Computed values

bare (101)-oriented anatase TiO₂ substrate, ordered monolayer of the thiol C11H25NS (R-SH → RS* + H*, R = 11-aminoundecyl, H* on a surface anion), 3.45 molecules per nm², 2 per cell by r2SCAN+rVV10 on rev-vdW-DF2 geometries (remark: this kind of calculation missed its lab check; such changes were mostly too negative; protons moved, so the layer isn't quite the equation's product) → coating-induced work function change Δφ from the vacuum level shift under flat-band conditions -0.54 eV
V_O in amorphous In-Ga-O (In:Ga = 1:5 at. ratio), 180-atom sample no. 7 by HISS (remark: a learned potential made the glass; not checked against measurements) → trap depth below EC of the (+2/0) level, with the energetically preferred site taken for each charge 0.26 eV
vacancy on the Pd sublattice at the Si-terminated (100) surface of MnP-type PdSi, ideal cut by r²SCAN (remark: not checked against measurements; its lowest form is Si vacancy plus Si on Pd's site; another, rearranged cut of this plane is lower; this ideal face wouldn't be stable in equilibrium) → E_f^eff at 300 °C (relative to stoichiometric bulk) -0.81 eV
Si0.5Ge0.5(100)-(2×1), with one Cl on each dimer atom, etch step (*Ge)2GeCl2 + HCl(g) → (*Ge)GeCl3 + *GeH (HCl breaking the Ge-Ge back bond; once the site has reacted with 1 HCl), at the Ge that starts bonded to Cl at 2.17, Cl at 2.18, Ge at 2.45 and Ge at 2.46 Å, whose 2.46 Å bond breaks, 1.22 nm² cell by r2SCAN+rVV10 (remark: includes the strain of a crowded layer; one random arrangement of the alloy) → Ge-Cl distance at the transition state (a bond that the reaction forms) 2.50 Å, Ge-H distance at the transition state (a bond that the reaction forms) 2.08 Å, chlorine–hydrogen separation in the transition state for the bond that breaks 1.38 angstrom, TS bond distance of the Ge–Ge bond cleaved in the reaction 3.32 angstrom, lower limit of the transition-state imaginary vibrational frequency 229 1/cm
bilayer of a-Al₂O₃ on top of a-In₃GaZn₂O₈, Zn atom (bonded to 4 O at 1.88 to 2.02 Å; 1.5 Å from the defect's centre; 2.3 Å into the amorphous In3GaZn2O8 from the interface) at an In vacancy with added H (charge -2; 2.3 Å into the amorphous In3GaZn2O8 from the interface) in a stack by HSE06 ΔSCF (remark: atoms' shifts narrowly missed their lab check; one small model of the interface; includes a wider rearrangement of the stack; atoms move off their sites) → Zn 2p chemical shift from the average binding energy in the bulk-like region of the amorphous In₃GaZn₂O₈ in the absence of the defect -0.53 eV
amorphous indium-zinc oxide (5:1 In:Zn), In atom (neighbours O at 2.18, 2.24, 2.28, 2.34, 2.39 and 2.54 Å; H at 1.82 Å; nearest metal In at 3.26 Å; 1.82 Å from the defect) at an O vacancy with one H 2.3 Å away (charge 0; as H on metal; the missing O was bonded to 3 In; the metals nearest to the vacant site are In at 1.9 Å, In at 2.1 Å, In at 2.2 Å, In at 2.9 Å and In at 3.3 Å) by HSE06 on r2SCAN geometries (remark: not checked against measurements; a learned potential made the glass; it may ionize in a larger cell; this method's Ga and In couplings were 30 to 70% too small in two measured radicals; the isotropic part lacks core polarization; this form is never the stable one in HSE06) → isotropic hyperfine interaction with the indium-115 nucleus 198 MHz, ¹¹⁵In HFCC (smallest-magnitude principal component) 189 MHz, intermediate-magnitude principal value of the ¹¹⁵In hyperfine tensor 190 MHz, principal value of A(¹¹⁵In) with the largest magnitude 216 MHz
ordered Hf₀.₅Zr₀.₅O₂ (space group Pc), yttrium incorporated on the zirconium sublattice next to a hydrogen interstitial defect, net spin 1 μB at charge -1 and 0 μB at charge -2, in a metastable form at charge -1 by HISS (remark: one charge is never the lowest (negative U); such values missed their lab check) → relaxation energy in charge state -1, from the equilibrium geometry of charge state -2 2.00 eV, Huang–Rhys factor in charge state -1, starting from the geometry of charge state -2 72, effective phonon energy at charge -1, -1/-2 configuration coordinate 25 meV, relaxation energy in charge state -2, from the equilibrium geometry of charge state -1 2.69 eV, Huang–Rhys factor in charge state -2, starting from the geometry of charge state -1 75, effective phonon energy at charge -2, -1/-2 configuration coordinate 33 meV
rhodium silicide (space group Pnma), vacancy-assisted silver migration, on Rh's site, paired with a vacancy of Rh, axes b < a < c, rich limits set by the pure elements or spontaneous vacancies, ignoring other compounds by RPBE on r2SCAN geometries (remark: the same calculation in r2SCAN missed its lab check; an upper bound; diffusion in real samples may be far faster) → Rh-rich activation energy for diffusion via equilibrium vacancies 5.21 eV, Si-rich activation energy for diffusion via equilibrium vacancies 3.63 eV
amorphous Ga-Zn oxide (Ga:Zn = 1:1), Ga atom (bonded to 3 O and 1 H; to 4 O without the defect; 1.71 Å from the defect) at an O vacancy holding two H (charge +2; as one H on metal and a hydroxyl; the missing O was bonded to 2 Ga and 1 Zn; nearest metals Ga at 1.7 Å, Ga at 1.9 Å, Zn at 2.3 Å, Zn at 2.7 Å and Ga at 3.4 Å) by LAK on r2SCAN geometries (remark: such values missed their lab check; a learned potential made the glass) → ⁷¹Ga quadrupole coupling constant (C_Q) 32.7 MHz
InGaZnO₄ quenched into the amorphous state at 3 K ps⁻¹, O atom (neighbours Ga at 1.85 Å (which has 4 O), In at 2.06 Å (5 O), In at 2.26 Å (5 O); 3.21 Å from the defect) at an O vacancy (charge 0; the missing O was bonded to 3 In and 1 Zn; nearest metals Zn at 1.7 Å, In at 1.8 Å, In at 2.6 Å, In at 3.1 Å and In at 3.3 Å), 1 eV broadening, energy scale calibrated to ZnO's measured peak by LAK with a full core hole on r2SCAN geometries (remark: such values missed their lab check; a learned potential made the glass) → oxygen K-edge XAS onset (0.25 Mb cross-section threshold) 531.13 eV, absorption-weighted mean photon energy ⟨E⟩ at the O K edge from 528 to 548 eV 538.23 eV, O K-edge XANES peak energy (peak 1 of 2) 533.6 eV, O K-edge photoabsorption peak location (no. 2 of 2) 536.8 eV
single Sn adatom on the Pt(111) surface by transition-state theory on RPBE with r2SCAN+rVV10's prefactor (remark: the same calculation in r2SCAN+rVV10 missed its lab check on barriers; only a scale, as the barrier is under 3 kT) → per-path rate constant for hopping in the lowest-barrier direction at 400 °C 1.1e+11 s⁻¹
amorphous phase of In-Ga-Zn-O with 4:1:1 cation stoichiometry, metal with a share of the trapped electrons at interstitial H (charge -1; with two electrons trapped on metals) by LAK ΔSCF on r2SCAN geometries (remark: not checked against measurements; a learned potential made the glass; without the cell's charged background, about 0.2 eV higher per unit of positive charge; some sites may ionize in a larger cell; some sites aren't minima in HSE06; most sites include a lasting rearrangement of the glass; most sites are probably less stable than at charge +1) → In 3d ⟨ΔEb⟩ over 46 In sites (zero at the mean In binding energy of the film without defects) -0.30 eV, lowest shift in In 3d core-electron binding energy (ΔCEBE) among 46 indium sites, measured from the indium mean in the defect-free film -0.92 eV, In 3d chemical shift with respect to the average In 3d binding energy in the defect-free film, highest of 46 sites where that atom is indium 0.58 eV, In 3d XPS binding-energy shift from the element's average in the defect-free film (mean over the 13 sites 3-fold coordinated by O) -0.09 eV, In 3d XPS binding-energy shift from the element's average in the defect-free film (mean over the 23 sites 4-fold coordinated by O) -0.41 eV, In 3d XPS binding-energy shift from the element's average in the defect-free film (mean over the 9 sites 5-fold coordinated by O) -0.37 eV
magnesia (space group Fm3̄m), boron incorporated on the magnesium sublattice, net spin 1 μB at charge 0 and 0 μB at charge -1 by HSE → (-1/0) defect level above the top of the valence band 6.21 eV, (-1/0) defect level below the bottom of the conduction band 0.33 eV
gas-phase ion-pair formation e⁻ + Ni(Me-amd)2 → Ni(Me-amd)⁺ + Me-amd⁻ + e⁻, Me-amd: N,N'-dimethylacetamidinato by B2GP-PLYP-D3(BJ)//ωB97X-D3(BJ) (remark: not checked against measurements) → thermochemical reaction threshold ΔE(0 K) 8.10 eV
WO3 (space group P21/c), Mn on W's site by DD-RSH-CAM (remark: less sure for a partly filled d or f shell; an unsure finite-size correction; a less sure level; this method missed its lab check) → (-5/-4) defect level above the top of the valence band 3.55 eV, (-5/-4) defect level below the bottom of the conduction band 0.31 eV
thermal ALD of Ni on Ni(111) using NiCl₂ and CH₃CH₂OH, doses: 10 Pa for 2 s then 100 Pa for 10 s, with 5 s purges by a mean-field microkinetic model on r2SCAN+rVV10//rev-vdW-DF2 (worse than guessing on published processes) (remark: this model missed its lab check; growth may be false or begin too cold, as the functionals may put it too far downhill; no growth of Ni, with solid NiCl2 favoured) → net growth per cycle (GPC) of Ni at 100 °C 0.00 atoms/nm², net growth per cycle (GPC) of Ni at 200 °C 0.00 atoms/nm², net growth per cycle (GPC) of Ni at 300 °C 0.00 atoms/nm²
amorphous HfO₂ with a surface OH density of 6.7 nm⁻², C atom (in C6H16HfN2; bonded to 3 H and C; one of 2 alike) of the adsorbed product of the step O-H* + O-Hf(NEtMe)3* → (O)2Hf(NEtMe)2* + HNEtMe (earlier: Hf(NEtMe)4 binds at O-H and loses NEtMe as HNEtMe), coverage 0.84 per nm² by HSE06 ΔSCF on r2SCAN+rVV10 geometries (remark: not checked against measurements; one small patch, and a learned potential made the glass; the product may have lower forms) → C 1s core-level shift (CLS) relative to the C atom with 3 H and one C as nearest neighbors in the free Hf(NEtMe)4 molecule -0.83 eV
ordered In₀.₅Al₀.₅P (space group P4̄m2), silicon incorporated on the phosphorus sublattice, with the pure elements as reservoirs by r2SCAN with HSE06 band edges (remark: not checked against measurements) → formation energy with the Fermi level at midgap 1.97 eV, stable charge state q at midgap EF -1 e
beta-silicon nitride, scandium incorporated on the silicon sublattice, charge 0, spin 1/2, about Cs symmetry, nucleus: Si with 4 N at 1.71 to 1.74 Å, 1.74 Å from the atom with the most spin, the higher in isotropic coupling's size of 2 such by HSE (remark: the isotropic part lacks core polarization) → smallest-magnitude principal value of the ²⁹Si hyperfine tensor 25.2 MHz, intermediate-magnitude principal value of the ²⁹Si hyperfine tensor 25.8 MHz, largest-magnitude principal value of the ²⁹Si hyperfine tensor 26.0 MHz
otherwise H-covered Si0.25Ge0.75(001)-2×1, band of the wag of H bonded to B and Si (mixed with the motion of the slab's own bonds; twist of BH2 bonded to two Si; one mode per cell) at the reacting site after the step B2H6(g) → BH3* + BH3(g) (at the two atoms of one dimer (bare Si and bare Si)), 2.5 nm² cell by r2SCAN+rVV10 (remark: the product may have lower forms) → assigned motion's contribution to the vibrational band 40 %
germanium-I, substitutional magnesium dopant, at the measured lattice, charge -1, spin 1/2, about Cs symmetry, nucleus: Mg with 4 Ge at 2.51 to 2.57 Å, part of the defect, 2.57 Å from the atom with the most spin by HSE (remark: not fully relaxed; probably depends on the cell's size; sensitive to the k-mesh) → CQ(²⁵Mg) 6.04 MHz, EFG asymmetry parameter η 0.51, N↑ − N↓ in the atom's Voronoi cell 0.073 electrons, s-projected spin magnetization within the atom's PAW sphere -0.001 electrons, p-orbital spin population in the atom's PAW sphere 0.013 electrons, integrated d spin density inside the atomic PAW sphere 0.003 electrons
wurtzite AlN (space group P63mc), Pd on Al's site, charge 0, spin 3/2, about C3v symmetry, nucleus: Al with 4 N at 1.86 to 1.90 Å, 3.14 Å from the atom with the most spin, mean of 6 alike by PBEsol on HSE06 geometries (remark: the isotropic part lacks core polarization) → a_iso(²⁷Al) 0.60 MHz, axial part b of the aluminum-27 hyperfine interaction (A∥ = A_iso + 2b) 0.49 MHz
BiSbTe₃ (space group P2/m), chlorine incorporated on the tellurium sublattice, an ordered alloy, on the 1e site with 2 Sb + 4 Bi neighbours at a mean 3.23 Å by r2SCAN+rVV10 with HSE06 band edges (remark: a further charge may be stable; this method missed its lab check) → most positive thermodynamically stable charge state 1 e, lowest stable defect charge state 0.00 e
balanced reaction 5 Ti(CH₃)Cl₃ + 24 SiH₂Cl₂ → Ti₅Si₃ + 21 SiHCl₃ + 11 H₂ + 5 CH₄ (solid Ti₅Si₃, all other species gaseous) by optB88-vdW//rev-vdW-DF2 (remark: this method missed its lab check, putting depositions too far uphill) → electronic contribution to the reaction energy -3.35 eV, reaction Gibbs energy at 200 °C with all gaseous species at partial pressures of 1 bar -5.56 eV, reaction Gibbs energy at 300 °C with all gaseous species at partial pressures of 1 bar -6.01 eV, reaction Gibbs energy at 400 °C with all gaseous species at partial pressures of 1 bar -6.49 eV